Calculated properties

Mn₈CoNiPt₆ in P4₂/mcm, #132 by r²SCAN → theoretical density 12.67 g/cc, signed distance to the hull of all other phases (positive above) 51 meV atom⁻¹, atomization energy per atom 4.92 eV/atom, density of states at the Fermi energy 0.18 per eV per atom
LiGa3As2Te2 in F-43m by r2SCAN+rVV10 → theoretical density 5.06 g/cc, signed distance to the hull of all other phases (positive above) 96 meV atom⁻¹, atomization energy per atom 3.21 eV/atom
Pt2Zn in Pmma by GGA-PBEsol → theoretical density 17.54 g/cc, signed distance to the hull of all other phases (positive above) 31 meV atom⁻¹, density of states at the Fermi energy 0.58 per eV per atom
ordered Sn₀.₂₅Ge₀.₂₅Si₀.₅ in I4̄2d, #122 by r²SCAN → theoretical density 4.26 g/cc, signed distance to the hull of all other phases (positive above) 99 meV atom⁻¹, atomization energy per atom 4.02 eV/atom
Cd2GeI4Cl2 in P-3m1 by r2SCAN+rVV10 → theoretical density 5.07 g/cc, signed distance to the hull of all other phases (positive above) 32 meV atom⁻¹, atomization energy per atom 2.47 eV/atom
Ac₆WO₁₂ in R3̄, #148 by r²SCAN → theoretical density 8.62 g/cc, signed distance to the hull of all other phases (positive above) 11 meV atom⁻¹, atomization energy per atom 6.76 eV/atom
K₃SrTeBr₃ in P4/mmm, #123 by r2SCAN+rVV10 → theoretical density 3.33 g/cc, signed distance to the hull of all other phases (positive above) 28 meV atom⁻¹, atomization energy per atom 3.42 eV/atom
NaLi₂TaO₄ in C2/c, #15 by r²SCAN → theoretical density 5.63 g/cc, atomization energy per atom 5.58 eV/atom